vacuum-separated Hf₀.₅Zr₀.₅O₂ (011) slab containing 8 cation planes and constructed from the non-centrosymmetric orthorhombic structure (space group Pca2_1), polar axis c, Hf and Zr in alternate planes, with 1 × (OH⁻ added on the positive face and H⁺ added on the negative face) per 37 Å² cell | r²SCAN+rVV10 (remark: not checked against measurements) | interlayer spacing between cation layers 1 and 2 (numbered from the positively polarized surface): 1.387 Å | interlayer spacing between cation layers 2 and 3 (numbered from the positively polarized surface): 1.979 Å | interlayer spacing between cation layers 3 and 4 (numbered from the positively polarized surface): 1.722 Å | interlayer spacing between cation layers 4 and 5 (numbered from the positively polarized surface): 1.841 Å | interlayer spacing between cation layers 5 and 6 (numbered from the positively polarized surface): 1.736 Å | interlayer spacing between cation layers 6 and 7 (numbered from the positively polarized surface): 1.877 Å
indium gallium oxide (amorphous, 3 In per 1 Ga), In atom (with a share of the trapped electrons; neighbours O at 2.10, 2.13, 2.21 and 2.21 Å; nearest metal In at 3.11 Å; 4.67 Å from the defect) at interstitial H (charge -1; as a hydroxyl; nearest metals In at 2.5 Å, In at 2.5 Å, In at 2.8 Å, In at 3.0 Å and In at 3.1 Å) | r²SCAN ΔSCF (remark: not checked against measurements; a learned potential made the glass; it may ionize in a larger cell; metals trap two of the electrons, and in HSE06 such forms are almost never as stable as charge +1; includes a lasting rearrangement of the glass; without the cell's charged background, about 0.2 eV higher per unit of positive charge) | EB(In 3d) − ⟨EB(In 3d, defect-free film)⟩: -0.19 eV
gallium zinc oxide (amorphous, 1 Ga per 1 Zn), Ga atom (with a share of the trapped electrons; neighbours O at 1.93, 1.94 and 1.95 Å; nearest metal Zn at 2.51 Å; 1.57 Å from the defect) at an O vacancy (charge 0; the missing O was bonded to 2 Ga and 1 Zn; nearest metals Zn at 1.6 Å, Ga at 1.6 Å, Ga at 2.7 Å, Zn at 3.7 Å and Ga at 3.7 Å) | LAK on r²SCAN geometries (remark: such values missed their lab check; a learned potential made the glass) | ⁷¹Ga C_Q: -24.5 MHz | η (EFG): 0.26
neutral loss of CO on electron ionization of gaseous Ir(CO)₄ (products: Ir(CO)₃⁺ + CO + 2 e⁻) | B2GP-PLYP-D3(BJ)//ωB97X-D3(BJ) (remark: not checked against measurements) | thermochemical onset at 0 K: 9.18 eV
gas-phase reaction Al(N(CH3)2)2(CH3O) → AlH(N(CH3)2)(CH3O) + CH3NCH2 | ωB97M(2)//PBE0-D3(BJ) (remark: the same calculation in ωB97M-V missed its lab check on main-group barriers) | transition-state enthalpy relative to reactants at 298 K, one step: 181.3 kJ mol⁻¹
elementary step BHCl₂* + * → BHCl* + Cl* on Ni(111) | RPBE//rev-vdW-DF2 | activation barrier relative to the adsorbed reactant: 0.15 eV | apparent activation barrier, referenced to the gas-phase reactant: -0.30 eV
gas-phase dissociative electron attachment e⁻ + Si(OtBu)3 → Si(OtBu)2 + OtBu⁻ | ωB97M-V//ωB97X-D3(BJ) (remark: not checked against measurements) | thermochemical onset at 0 K: 1.04 eV
amorphous In-Ga-Zn oxide (In:Ga:Zn = 1:3:2), O atom (bonded to 1 In and 2 Ga; to 2 Ga without the defect; 2.57 Å from the defect) at an O vacancy holding one H (charge -1; as H on metal; the missing O was bonded to 2 In and 1 Ga; nearest metals In at 1.4 Å, In at 1.8 Å, Ga at 2.3 Å, Zn at 3.4 Å and Zn at 3.4 Å) | r²SCAN (remark: not checked against measurements; a learned potential made the glass; metals trap two of the electrons, and in HSE06 such forms are almost never as stable as charge +1; without the cell's charged background, about 0.2 eV higher per unit of positive charge; with the core hole its sign may differ) | O 1s binding energy shift in the initial-state approximation, relative to the O mean in the pristine film: -0.15 eV | ΔEB(O 1s, initial state) with respect to the same site in the defect-free cell: 0.21 eV
bare RuAl(110), surface Ru atom (bonded to H, 6 Al and 4 Ru, and to C of the adsorbate; 0.1 Å above the adsorbate-free surface's top heavy atom) beside intact adsorbed HCHO, coverage 1.00 per nm² | r²SCAN+rVV10 | bond distance R(Ru–H): 1.78 Å | minimum Ru–Al bond length: 2.50 Å | Ru-Al bond length (max): 2.76 Å | Ru-Ru bond length (min): 2.85 Å | largest bonded Ru–Ru distance: 3.05 Å | Ru(surface)-C(adsorbate) bond distance: 2.15 Å
gas-phase dissociative ionization e⁻ + SiF2(NEt2) → SiF2⁺ + NEt2 + 2 e⁻ | r²SCAN-D4//ωB97X-D3(BJ) (remark: not checked against measurements) | thermochemical onset at 0 K: 12.57 eV
sigma-9 (221)[1-10] symmetric tilt grain boundary in bcc Mo containing Cl, substituting for Mo 1.9 Å from the boundary plane, one solute atom per 0.89 nm² | r²SCAN (remark: this method missed its lab check) | segregation energy ΔE_seg from a bulk Mo substitutional site (negative if bound): -2.31 eV
bare Ru(0001) slab, reaction RuO4 → RuO3* + O* at a full inhibitor layer of trichloro(propyl)silane (bound by Si(nPr)Cl3 → SiC3H7Cl* + 2 Cl*; 1.3 per nm²), less one molecule per cell,, 1.57 nm² cell, gas at 10 Pa | transition-state theory on rev-vdW-DF2//r²SCAN+rVV10 (remark: not checked against measurements; from a constrained structure, not a true saddle; its electronic state is in doubt; with estimated vibrations) | lg(r_net / s⁻¹) per site, competing pathways excluded, T = 150 °C: 4.3 | lg(r_net / s⁻¹) per site, competing pathways excluded, T = 250 °C: 4.2 | lg(r_net / s⁻¹) per site, competing pathways excluded, T = 350 °C: 4.1